crystal  method  remark  result
Pnma SrZrO3(001) on Pm-3m FeCo(110)  r2SCAN+rVV10  this method missed its lab check  electronic contribution to the film's out-of-plane dielectric constant 4.28
ZrO2–Pt3Zr interface  r²SCAN  a learned potential made the glass  separated-electrode WF 4.321 eV; work of separation W_sep without relaxation 2.246 J/m²
Fm-3m Co2MnGa(110) on P4mm BaTiO3(110)  r2SCAN+rVV10  this method failed a lab check: work of separation  work per unit area to separate the interface into two free surfaces 1.37 J/m²
ZrB2/4H-SiC(0001) Schottky contact  r2SCAN with HSE06 band edges  this method failed its lab check  Schottky barrier height for electrons 1.09 eV; Schottky barrier height for holes 2.05 eV
Ru(0001) on TiO2(001) (anatase structure)  r2SCAN+rVV10  -  interfacial spacing d 1.64 Å
P4/mbm Mo3B2(100) on P63/mmc Ti2AlC(0001)  r2SCAN+rVV10  -  work per unit area to separate the interface into two free surfaces 4.89 J/m²; shortest interfacial contact distance 2.12 Å; ΔΦ (Mo3B2 relative to Ti2AlC) -0.18 eV
Dy0.8Al0.2O1.5–GaN interface  r²SCAN  a learned potential made the glass  gate insulator density ρ_ins 7.389 g/cm3; insulator's high-frequency relative permittivity ε_∞ 3.602
Zr2Cu/GaAs(100) Schottky contact  r²SCAN  -  areal energy density of the interface -0.77 J/m²